Simulation summary

| Formula | Symmetry | Case | Functional | Remark | Result |
|---|---|---|---|---|---|
| an isolated pair of neutral N and Si atoms | - | lowest electronic state found | scalar-relativistic r2SCAN | - | highest occupied orbital energy (0.9 Å apart) -4.64 eV; highest occupied orbital energy (1 Å apart) -6.22 eV; highest occupied orbital energy (1.1 Å apart) -6.94 eV; highest occupied orbital energy (1.2 Å apart) -7.37 eV; highest occupied orbital energy (1.3 Å apart) -7.66 eV; highest occupied orbital energy (1.4 Å apart) -7.62 eV |
| SiMe2(NMe2)2 adsorbed on bare Cu(111) | - | molecular adsorption, coverage 1.14 nm⁻² | r2SCAN+rVV10 | - | shortest bond from adsorbate N to surface Cu 2.32 Å; largest change in Si-N bond length on adsorption 0.057 Å; largest change in C-N bond length on adsorption 0.034 Å; largest change in Si-C bond length on adsorption -0.016 Å |
| p(2×2) asymmetric-dimer model of clean Si(100) | - | recoil ejection of Si from the surface, kick 25° from the outward normal at a random open azimuth to the Si atom, which has 3 Si-Si bonds to the surface and is outermost, 1.18 nm² cell at 0 K | r2SCAN molecular dynamics | this method missed its lab check on differences between elements' cohesive energies | threshold recoil energy 9.31 eV; ratio of the threshold recoil energy to the frozen-atom removal energy 1.47 |
| the reaction SiI2N(C(CH3)(NCH(CH3)2))(CH(CH3)2)* → SiIN(C(CH3)(NCH(CH3)2))(CH(CH3)2)* + I* on Ni-terminated δ-Ni2Si(100) (axes b < a < c) | - | - | optB88-vdW//rev-vdW-DF2 | the same calculation in rev-vdW-DF2 missed its lab check | activation barrier from the adsorbed reactant 0.21 eV |
| HfO2 | P21/c | baddeleyite structure, axes a < b < c, β = 100°, in compression along [001], other stresses relaxed | DFT (r2SCAN) | - | transverse strain (perpendicular to the load and to [010], at 12% compressive strain) 1.3 %; transverse strain (perpendicular to the load and to [010], at 14% compressive strain) 1.6 %; transverse strain (perpendicular to the load and to [010], at 16% compressive strain) 2.2 %; transverse strain (perpendicular to the load and to [010], at 16.5% compressive strain) 2.4 %; transverse strain (perpendicular to the load and to [010], at 17% compressive strain) 2.6 %; transverse strain (perpendicular to the load and to [010], at 18% compressive strain) 2.8 % |
| the gas-phase dissociation SiMe3(SMe)⁺ → SiMe2(SMe)⁺ + CH3 | - | - | ωB97M-V//ωB97X-D3(BJ) | not checked against measurements | dissociation energy at 0 K 1.51 eV |
| Si3N4 | P6_3/m, hexagonal | β-Si3N4 type, pure shear stress on the (01-10) plane in the [2-1-10] direction | HSE06 on r2SCAN geometries | the same calculation in r2SCAN missed its lab check | ideal shear strength (estimated at r2SCAN's peak strain) 21.0 GPa |
| amorphous phase of Si2N2O | - | reaction Si-O + H2 → Si-H + H-O of one molecule with one Si-O bond, lowest among the bonds of this kind examined | r2SCAN+rVV10 | this method missed its lab check on reaction energies; a learned potential made the glass | reaction energy (from the free gas and the empty glass, negative if favourable) -0.08 eV |
| α-quartz GeO2 | - | (V_O–H_i) defect complex, charge 0, spin 1/2, about C1 symmetry, nucleus: O with 2 Ge at 1.73 to 1.78 Å, 3.97 Å from the atom with the most spin | DD-PBE0 on HSE06 geometries | this charge is never the stable one | isotropic ¹⁷O hyperfine coupling a -64.0 MHz; axial ¹⁷O hyperfine coupling b (A∥ = a + 2b) -10.4 MHz; quadrupole coupling eQVzz/h of ¹⁷O -6.98 MHz; net spin on the atom (in its Voronoi cell) 0.061 electrons |
| the gas-phase reaction Pb(OMe)4 → PbH(OMe)3 + HCHO | - | - | PBE0-D3(BJ) | not checked against measurements | reaction enthalpy at 298 K 60.3 kJ/mol; reaction entropy at 298 K and 1 bar 141 J/(mol K) |
| clean Mo(110) surface | - | surface Mo atom (bonded to 10 Mo, and to Mg of the adsorbate; 0.1 Å below the adsorbate-free surface's top heavy atom; one of 2 alike) beside intact adsorbed MgCp2, θ = 0.89 nm⁻² | r2SCAN+rVV10 | partly dissociated, with a bond stretched by over 18% | shortest bond length Mo-Mo 2.59 Å; longest bond length Mo-Mo 3.23 Å; bond length Mo-Mg (to the adsorbate) 2.80 Å |
| rutile phase of TiO2 | - | pseudomorphic (001) layer, equibiaxial strain +3%, crystal symmetry I-4 | HSE06 on r2SCAN+rVV10 geometries | not checked against measurements | computed band gap 3.54 eV |
| free-standing (001) slab of polar orthorhombic (Pca21) Hf0.5Zr0.5O2 with 6 cation layers | - | c as the polar axis, Hf layers alternating with Zr layers, 26 Å² surface cell with 4 H2O added to each side and 1 H⁺ removed from the positive side and placed on the negative side | r2SCAN+rVV10 | not checked against measurements; some molecules are loosely bound and turn easily; sensitive to the arrangement of H; the k-mesh can miss a band edge | ionisation energy (polarization's positive face) 6.58 eV; ionisation energy (polarization's negative face) 6.73 eV; electron affinity (polarization's positive face) 1.99 eV; electron affinity (polarization's negative face) 2.14 eV; computed band gap (counting any surface states) 4.59 eV |
| Al(CH3)2Cl adsorbed on Ni(111) | - | - | r2SCAN+rVV10//rev-vdW-DF2 | the same calculation in rev-vdW-DF2 missed its lab check; a bond is so stretched that an adsorbate may be little more than its pieces; a pose with a barely broken bond is lower; some starts fell apart, so it may be short-lived | adsorption energy (negative if bound) -1.85 eV; formation energy (against Al(s), CH4(g), HCl(g) and H2(g)) -1.62 eV |
| reaction [In(H3SiO4)(H2O)5]²⁺ ⇌ [In(H3SiO4)(OH)(H2O)4]⁺ + H⁺ in aqueous solution | - | ligand, in any protonation state: silicate | ωB97M-V/SMD//B3LYP-D4 with no outer waters and a literature proton hydration energy | this method missed its lab check; the method's mean absolute error on like measurements is 4.1 log units | pKa at 25 °C 0.2; standard Gibbs energy of reaction at 25 °C 1.3 kJ/mol |
| MoO2(NH3)Br adsorbate on the mixed molybdenum/nitrogen termination of beta-Mo2N(001) | - | - | rev-vdW-DF2 | - | shortest bond from adsorbate Mo to surface Mo 2.73 Å; shortest bond from adsorbate Br to surface Mo 2.65 Å; shortest bond from adsorbate O to surface Mo 1.99 Å; Mo-Br bond length within the adsorbate 2.68 Å; Mo-N bond length within the adsorbate 2.30 Å; longest N-H bond length within the adsorbate 1.03 Å |
| gas-phase dissociative electron attachment e⁻ + Rh(C5Me5)(CO) → Rh(C5Me5)⁻ + CO | - | - | r2SCAN-D4//ωB97X-D3(BJ) | not checked against measurements; a ground state's spin is unsure | thermochemical threshold energy at 0 K 1.74 eV |
| w-ZnO:Mg with Mg at 16.7% of cation sites | - | (0001) film, 0% biaxial strain, one Zn40Mg8O48 SQS, single-domain | DFT (PBEsol) | the same calculation in r2SCAN+rVV10 missed its lab check | piezoelectric constant d33,f of a clamped film (along its normal) 6.38 pm/V |
| clean Ru(0001) surface | - | reacted Pt(MeCp)Me3 (split into C2H6Pt (on Ru), C6H7 (on Ru) and CH3 (on Ru)), θ = 0.99 nm⁻² | r2SCAN on r2SCAN+rVV10 geometries | other products may be lower | work function with the adsorbate 4.02 eV |
| the reaction Al(acac)(CH3)* → Al(CH3)* + acac* on Rh(211) | - | acac: acetylacetonate | rev-vdW-DF2 | this method missed its lab check; DFT didn't follow the whole path | activation barrier from the adsorbed reactant 1.24 eV |
| interstitial O2 in amorphous Ga-Zn-O (Ga:Zn = 5:1) | - | cavity-adjacent site, triplet η¹-O2 on Zn when q = 0, r(Zn–O) = 2.46 Å, terminal O not metal-coordinated | DD-PBE0 | a learned potential made the glass; not checked against measurements, and a related check on crystals missed; one site in one model | transition level below conduction band (0/-2) 1.63 eV; transition level below conduction band (0/-1) 1.67 eV; transition level below conduction band (-1/-2) 1.59 eV |
| the third transition state in the aqueous oxidation of the Ge-Si bond of GeH(GeH3)(SiH3)-SiH3 (a cluster model of SiGe) by HO2⁻ | - | 3 further explicit waters, etchant at 1 mol/L, multistep oxidation; at this point: Ge-O forms and O-O breaks | ωB97M-V/SMD//B3LYP-D4 | - | intrinsic atomic orbital charge on the central Ge -0.42 e; intrinsic atomic orbital charge on the leaving Si 1.03 e; Ge-O Wiberg bond order (forming bond) 0.11 |
| bcc W(110) / 7 atomic planes of N-terminated rock-salt TiN(111) / bcc Mo(110) junction | - | bottom-up, matched 10:9:10 in-plane cells, ≤ 1.1% lattice strain, aligned close-packed directions | PBEsol + Landauer transport | the same calculation in r2SCAN missed its lab check on sharp joins of pure metals; an idealized interface | specific resistance 2.47 fΩ m²; mean electron reflection probability (incident from the lower W) 67.8 %; mean electron reflection probability (incident from the upper Mo) 75.6 %; Landauer conductance per area 0.2901 ×10¹⁵ S/m² |
| gaseous Sc(iPr-amd)3 | - | iPr-amd: N,N'-diisopropylacetamidinato | PBE0-D3(BJ) | - | dipole moment 0.26 D; HOMO energy -5.31 eV; computed HOMO-LUMO gap 5.06 eV; zero-point energy 1926.1 kJ/mol; standard entropy at 298 K 969 J/(mol K); harmonic wavenumber of the strongest infrared band 1579 cm-1 |
| N on O's site in amorphous In-Ga oxide (In:Ga = 1:5) | - | at an O site originally bonded to Ga at 1.82 Å, Ga at 1.85 Å, In at 2.13 Å | HSE06 (relaxed in HSE06) | a learned potential made the glass; not checked against measurements, and a related check on crystals missed; one site in one model | transition level below conduction band (+1/0) 1.58 eV; transition level below conduction band (0/-1) 1.10 eV; transition level above valence band (+1/-1) 1.74 eV; transition level above valence band (+1/0) 1.50 eV; transition level above valence band (0/-1) 1.98 eV |
| gas-phase dissociative electron attachment e⁻ + Al(OiPr)2 → Al(OiPr) + OiPr⁻ | - | - | r2SCAN-D4//ωB97X-D3(BJ) | not checked against measurements | thermochemical threshold energy at 0 K 1.22 eV |
| Br loss from SiBr4* to give SiBr3* and Br* on the Si-terminated (210) facet of TiSi (axis convention b < c < a) | - | - | optB88-vdW//rev-vdW-DF2 | not checked against measurements | reaction energy (each species adsorbed separately) -2.01 eV |
| a-InGaZnO (In:Ga:Zn = 4:2:3) | - | O atom (neighbours Ga at 1.94 Å (which has 5 O), Ga at 2.00 Å (5 O), In at 2.18 Å (5 O), In at 2.22 Å (6 O)), pristine structure from quench run 1 | LAK ΔSCF on r2SCAN geometries | not checked against measurements; a learned potential made the glass | core-level O 1s binding-energy shift (relative to its element's mean in the defect-free film) 0.03 eV |
| 4H-SiC | - | Zn_C center, 4H phase, C h-site, charge q = 0, 2 unpaired spins | DFT (PBEsol) | its small supercell probably lowers the symmetry; from a small supercell, whose images affect the defect strongly; sensitive to a small gap between the defect's levels | on-site force constant of Zn (softest direction) 14.5 eV/Å²; on-site force constant of Zn (intermediate direction) 14.8 eV/Å²; on-site force constant of Zn (stiffest direction) 20.9 eV/Å² |
| NH2 on low-cristobalite SiO2(101) with OSiMe3 and OH densities of 2.4 and 2.4 per nm², respectively | - | coverage 0.61 per nm², reacted: its N on 1 Si, CH3 came loose from the slab, and in the surface 1 Si-C bond opened | RPBE-D3//r2SCAN+rVV10 | not checked against measurements; one of several forms of this termination; other products may be lower | reactive adsorption energy from the gas (negative if exothermic) -0.85 eV |
| a-InGaZnO (In:Ga:Zn = 3:1:2) | - | O atom (bonded to 2 In and 2 Zn; 3.00 Å from the defect) at interstitial H (charge -1; as H on metal; nearest metals In at 1.7 Å, Zn at 2.4 Å, Zn at 2.4 Å, Zn at 2.5 Å and In at 2.8 Å) | LAK on r2SCAN geometries | such values missed their lab check; a learned potential made the glass; usually not the lowest form at this charge | quadrupole coupling C_Q of ¹⁷O -1.80 MHz |
| CH2CCH2 adsorbed on the Pt(111) surface | - | - | detailed balance with unit sticking on r2SCAN+rVV10//rev-vdW-DF2 | the same calculation in rev-vdW-DF2 missed its lab check on binding energies | log10 of the desorption rate constant in s⁻¹ (200 °C) -11.6; log10 of the desorption rate constant in s⁻¹ (300 °C) -6.5; log10 of the desorption rate constant in s⁻¹ (400 °C) -2.9 |